linear response in PBEsol gives ReW3HfLu (R3m, No. 160) an electron-phonon coupling λ of 0.22.